We ran r²SCAN on Cs<sub>5</sub>ScWO<sub>10</sub>B<sub>2</sub> [P2<sub>1</sub>] and found that its density is 3.78 g/cm³, its energy above competing phases is 36 meV/atom and its cohesive energy is 5.46 eV/atom.
When NiFe<sub>3</sub>P<sub>10</sub>S<sub>2</sub> [P-1] is calculated with PBEsol, the density is 4.40 g/cm³, the energy above competing phases is 15 meV/atom and the states at Fermi level is 0.06 per eV per atom.
We ran r2SCAN+U on V<sub>3</sub>Ir<sub>2</sub>CrO<sub>12</sub> [Imm2] and found that its largest atomic moment is 2.40 μB, its magnetisation is 0.00 T and its lead of parallel spins over the best other order is -2 meV per magnetic atom.
When Ga<sub>2</sub>Sc [Imma] (spin-orbit: if heavy) is calculated with r²SCAN, the phonon-limited resistivity at 300 K along the best direction in r2SCAN, with any correction for spin-orbit coupling is 21.11 μΩ cm, the ratio of the highest to the lowest resistivity by direction in r2SCAN, with any correction for spin-orbit coupling is 1.45, the phonon-limited resistivity at 77 K by Ziman's formula is 3.88 μΩ cm, the rise of the phonon-limited resistivity with temperature at 300 K in r2SCAN, with any correction for spin-orbit coupling is 0.365 % per K, the Drude lifetime of the electrons at 300 K in r2SCAN, with any correction for spin-orbit coupling is 9.8 fs and the plasma energy in r2SCAN, with any correction for spin-orbit coupling is 4.36 eV.
We ran r2SCAN+rVV10 on wurtzite-stannite silver zinc tin sulfide and found that its volume is 22.6 Å³/atom.
We ran r2SCAN+U on Fe5O8 [Cc] and found that its energy of formation is -1.55 eV/atom.
We ran r2SCAN+rVV10 on the (010) surface of InAl3As4 [Pmn21] and found that its surface energy is 0.79 J/m2.
We ran PBEsol on Mo3N2 [R-3m] and found that its energy of formation is -0.50 eV/atom.
When Zr<sub>5</sub>HfN<sub>6</sub> [C2/m] is calculated with r²SCAN, the logarithmic mean energy of the phonons that couple in r2SCAN is 28.4 meV, the London penetration depth without defects is 35 nm, the coherence length without defects in r2SCAN is 53 nm, the spread of the superconducting gap over the Fermi surface in r2SCAN is 42 % and the product of λ and the phonons' mean square energy in r2SCAN is 1179 meV².
We ran r²SCAN on the (21-30) surface of SrZn4Ge [P-6m2] and found that its surface energy is 0.71 J/m2.
When Os<sub>2</sub>Tc<sub>2</sub>C [P6<sub>3</sub>/mmc] is calculated with r²SCAN, the density is 15.80 g/cm³, the cohesive energy is 7.32 eV/atom and the states at Fermi level is 0.52 per eV per atom.
When MgXe<sub>2</sub>F<sub>16</sub>As<sub>2</sub> [Pbam] is calculated with r2SCAN+rVV10, the net moment is 0.00 μB/atom.
We ran r²SCAN on a (010) slab of WErB<sub>4</sub> [Cmmm] and found that its work function is 3.61 eV.
We ran r²SCAN on Al<sub>4</sub>LaNaSi<sub>4</sub> [P2/m] and found that its density is 2.94 g/cm³, its energy above competing phases is 7 meV/atom, its cohesive energy is 4.08 eV/atom and its states at Fermi level is 0.09 per eV per atom.
We ran Boltzmann equation in the hybrid HSE06 on ruarsite (RuAsS) and found that its share of the lattice thermal conductivity that is tunnelling between modes at 300 K by the Boltzmann equation in HSE06 is 0.29 %, its ratio of the best direction's lattice thermal conductivity to the worst's at 300 K by the Boltzmann equation in HSE06 is 1.24, its lattice thermal conductivity in its worst direction at 300 K by the Boltzmann equation in HSE06 is 39.03 W/(m K), its mean width of the phonons, as a share of their frequency, at 300 K by the Boltzmann equation in HSE06 is 0.24 % and its mean lattice thermal conductivity in HSE06 at 300 K is 43.0 W/(m K).
We ran r²SCAN on Au5Si3 [P2/m] and found that its density is 11.36 g/cm³, its cohesive energy is 3.76 eV/atom and its states at Fermi level is 0.224 per eV per atom.
When SrPtTeO6 [P312] is calculated with r²SCAN, the energy of formation is -1.59 eV/atom.
We ran PBEsol on a (21-30) slab of Al<sub>3</sub>IrHf<sub>2</sub> [P6<sub>3</sub>/mmc] and found that its surface energy is 2.01 J/m2.
When wilkmanite (trinickel tetraselenide) is calculated with r2SCAN+rVV10, the shear modulus is 39 GPa and the Young's modulus is 101 GPa.
When Sr2TiGeO6 [Fm-3m] (temperature: 300, grain: 20) is calculated with Boltzmann equation in PET-MAD, on a structure that the potential relaxed and DFT didn't, the mean lattice thermal conductivity at 300 K by the Boltzmann equation in a learned potential is 10.18 W/(m K), the lattice thermal conductivity in its best direction at 300 K by the Boltzmann equation in a learned potential is 10.18 W/(m K), the lattice thermal conductivity in its worst direction at 300 K by the Boltzmann equation in a learned potential is 10.18 W/(m K), the ratio of the best direction's lattice thermal conductivity to the worst's at 300 K by the Boltzmann equation in a learned potential is 1.00, the mean lattice thermal conductivity with one isotope of each element at 300 K by the Boltzmann equation in a learned potential is 10.26 W/(m K) and the mean width of the phonons, as a share of their frequency, at 300 K by the Boltzmann equation in a learned potential is 2.25 %.
We ran r²SCAN on MoV<sub>3</sub>NbHf [R3m] and found that its volume is 16.0 Å³/atom.
When GaScO<sub>3</sub> [P6<sub>3</sub>cm] is calculated with HSE06, the net moment is 0.00 μB/atom.
We ran r²SCAN on Al8Si15As9 [P-4m2] and found that its energy of formation is -0.28 eV/atom.
When CrZnSe<sub>2</sub> [P-4m2] is calculated with HSEsol, the energy of formation is -0.66 eV/atom.